Simulation summary

Within r2SCAN+rVV10, bulk antipolar orthorhombic (Pbca) HfO2 (remark: not checked against measurements) is found to have a volume per cation of 32.79 Å³ and an energy measured from that of the bulk P21/c monoclinic structure of 24.0 meV per cation.